{"formula": "anatase titania", "sg": "I41/amd, no. 141", "case": "Ni_Ti, charge +2, spin 1, about C2 symmetry, nucleus: Ti with 6 O at 1.87 to 2.37 Å, 2.37 Å from the atom with the most spin, mean of 2 alike", "xc": "HSE06", "remark": "hardly checked against measurements for such a metal; a lower, rearranged state exists", "⁴⁷Ti isotropic hyperfine coupling constant [MHz]": 0.70, "dipolar hyperfine constant T for ⁴⁷Ti (A∥ = a_iso + 2T) [MHz]": -0.05}